Calculated properties

crystal; symmetry; system; method; remark; result; experimental value
zinc-blende Si₀.₅Ge₀.₅; -; (110) slab, 9.8 Å slab, dangling bonds saturated with H; HSE06@PBE; -; valence band maximum below the vacuum level 4.85 eV; -
zinc-blende InP; F-43m; (110) surface, 22.8 Å film; MACE-MPA-0 (machine-learned potential); -; surface energy per unit area 0.57 J/m²; surface energy = 0.86 J/m² (single crystal, (110) face, indentation bend fracture)
Al₆MoTi; #12; -; r2SCAN+D3(BJ)-ATM; doubtful: it includes the strain energy of another functional's geometry; formation energy per atom -0.41 eV per atom; -
hcp Al; -; (112̄0) slab, 7.1 Å thick; DFT-PBEsol; doubtful; density of states N(E) averaged over approximately E_F ± 0.2 eV 0.513 states/eV per atom; -